According to HSE06 ΔSCF, a Zn atom (bonded to 4 O at 1.89 to 2.08 Å and 1 F at 2.18 Å; bonded to the added F; 6.6 Å into the amorphous InGaZnO4 from the interface) at Sn on Ga's site with added F (charge 0; 5.0 Å into the amorphous InGaZnO4 from the interface) in a stack of model 2 of the amorphous SiO2/amorphous InGaZnO4 heterostructure (remark: atoms' shifts narrowly missed their lab check; one small model of the interface) has a core-level Zn 2p binding-energy shift (relative to the same atom without the defect) of -0.25 eV. At the r2SCAN ΔSCF level, a Zn atom (neighbours O at 1.91, 2.01 and 2.13 Å; H at 1.63 Å; nearest metal Zn at 2.69 Å; 1.63 Å from the defect) at an O vacancy holding one H (charge -1; as H on metal; the missing O was bonded to 1 Ga and 2 Zn; nearest metals Ga at 1.5 Å, Zn at 1.5 Å, Zn at 1.9 Å, Zn at 3.1 Å and Zn at 3.2 Å) in amorphous Ga-Zn oxide (Ga:Zn = 1:5) (remark: not checked against measurements; a learned potential made the glass; it may ionize in a larger cell; metals trap two of the electrons, and in HSE06 such forms are almost never as stable as charge +1; without the cell's charged background, about 0.2 eV higher per unit of positive charge) shows a core-level Zn 2p binding-energy shift (relative to its element's mean in the defect-free film) of -0.41 eV. According to r2SCAN ΔSCF, a Zn atom (with a share of the trapped electrons; neighbours O at 1.92, 1.99 and 2.04 Å; nearest metal Zn at 2.51 Å; 1.68 Å from the defect) at an O vacancy (charge 0; the missing O was bonded to 1 In, 1 Ga and 2 Zn; nearest metals Zn at 1.7 Å, In at 1.7 Å, Zn at 1.8 Å, Ga at 2.4 Å and Ga at 3.6 Å) in amorphous In-Ga-Zn oxide (In:Ga:Zn = 1:4:1) (remark: not checked against measurements; a learned potential made the glass) has a core-level Zn 2p binding-energy shift (relative to its element's mean in the defect-free film) of 0.07 eV. According to r2SCAN ΔSCF, a Zn atom (neighbours O at 1.87, 1.96, 1.99 and 1.99 Å; nearest metal Zn at 2.84 Å) in amorphous Ga-Zn oxide (Ga:Zn = 1:1) (defect-free, quenched sample 6) (remark: not checked against measurements; a learned potential made the glass) has a core-level Zn 2p binding-energy shift (relative to its element's mean in the defect-free film) of 0.17 eV. According to LAK ΔSCF on r2SCAN geometries, the nearest metal to an H on metal at interstitial H (charge -1) in amorphous ternary oxide containing indium and zinc in a mole ratio of 1 to 3 (remark: not checked against measurements; a learned potential made the glass; without the cell's charged background, about 0.2 eV higher per unit of positive charge; some sites may ionize in a larger cell; some sites aren't minima in HSE06; some sites include a lasting rearrangement of the glass; most sites probably have a lower form) has a core-level Zn 2p binding-energy shift (relative to its element's mean in the defect-free film, mean over 26 sites where that is Zn) of 0.05 eV, a core-level Zn 2p binding-energy shift (relative to its element's mean in the defect-free film, lowest of 26 sites where that is Zn) of -0.81 eV, a core-level Zn 2p binding-energy shift (relative to its element's mean in the defect-free film, highest of 26 sites where that is Zn) of 0.34 eV, a core-level Zn 2p binding-energy shift (relative to its element's mean in the defect-free film, mean over the 20 sites where it's bonded to 3 O and 1 H) of 0.13 eV and a core-level Zn 2p binding-energy shift (relative to its element's mean in the defect-free film, mean over the 5 sites where it's bonded to 4 O and 1 H) of -0.23 eV. At the LAK ΔSCF on r2SCAN geometries level, a Zn atom (neighbours O at 1.94, 1.97 and 1.98 Å; H at 1.66 Å; nearest metal Zn at 2.86 Å; 1.66 Å from the defect) at an O vacancy holding one H (charge -1; as H on metal; the missing O was bonded to 2 In and 2 Zn; nearest metals Zn at 1.9 Å, In at 2.1 Å, Zn at 2.4 Å, In at 2.5 Å and Zn at 2.9 Å) in amorphous ternary oxide containing indium and zinc in a mole ratio of 1 to 2 (remark: not checked against measurements; a learned potential made the glass; it may ionize in a larger cell; metals trap two of the electrons, and in HSE06 such forms are almost never as stable as charge +1; includes a lasting rearrangement of the glass; without the cell's charged background, about 0.2 eV higher per unit of positive charge) shows a core-level Zn 2p binding-energy shift (relative to its element's mean in the defect-free film) of 0.25 eV. According to LAK ΔSCF on r2SCAN geometries, a Zn atom (neighbours O at 1.97, 1.98, 2.09 and 2.39 Å; H at 1.70 Å; nearest metal In at 3.07 Å; 1.7 Å from the defect) at interstitial H (charge -1; as H on metal; nearest metals Zn at 1.7 Å, Zn at 1.8 Å, In at 3.0 Å, Ga at 3.0 Å and In at 3.2 Å) in amorphous InGaZnO_x (In/Ga/Zn molar ratio 2/1/2) (remark: not checked against measurements; a learned potential made the glass; usually not the lowest form at this charge; without the cell's charged background, about 0.2 eV higher per unit of positive charge) has a core-level Zn 2p binding-energy shift (relative to its element's mean in the defect-free film) of -0.30 eV. At the r2SCAN ΔSCF level, a Zn atom (neighbours O at 1.95, 1.98, 2.00 and 2.07 Å; nearest metal Zn at 2.68 Å; 2.52 Å from the defect) at interstitial H (charge +1; as a hydroxyl; nearest metals Zn at 2.5 Å, Zn at 2.6 Å, Zn at 2.6 Å, In at 2.6 Å and In at 2.8 Å) in amorphous ternary oxide containing indium and zinc in a mole ratio of 1 to 1 (remark: not checked against measurements; a learned potential made the glass; without the cell's charged background, about 0.2 eV higher per unit of positive charge) shows a core-level Zn 2p binding-energy shift (relative to its element's mean in the defect-free film) of 0.47 eV. According to PBEsol ΔSCF on r2SCAN geometries, Cu_Zn in zincblende ZnS [F-43m] (charge -1, atom: Zn with 4 S at 2.30 to 2.35 Å, 3.8 Å from the defect) (remark: such values missed their lab check, which had only other elements) has a core-level Zn 2p binding-energy shift (relative to the perfect crystal) of -0.45 eV. At the r2SCAN ΔSCF level, a Zn atom (neighbours O at 1.86, 1.86 and 1.87 Å; nearest metal Zn at 2.93 Å; 2.38 Å from the defect) at an O vacancy (charge +2; the missing O was bonded to 1 Ga and 2 Zn; nearest metals Zn at 2.4 Å, Zn at 2.5 Å, Ga at 3.0 Å, Zn at 3.1 Å and Ga at 3.3 Å) in amorphous InGaZnO_x (In/Ga/Zn molar ratio 1/1/2) (remark: not checked against measurements; a learned potential made the glass; without the cell's charged background, about 0.2 eV higher per unit of positive charge) shows a core-level Zn 2p binding-energy shift (relative to its element's mean in the defect-free film) of 0.59 eV.